- GaZnON (space group #26): DFT-r2SCAN electrons per atom (filled shells, Zn 3d) 10, band centre from the valence band top (filled shells, Zn 3d) -5.55 eV, electrons per atom (filled shells, Ga 4s) 0.7, band centre from the valence band top (filled shells, Ga 4s) -7.54 eV, electrons per atom (filled shells, Ga 4p) 0.9, band centre from the valence band top (filled shells, Ga 4p) -4.50 eV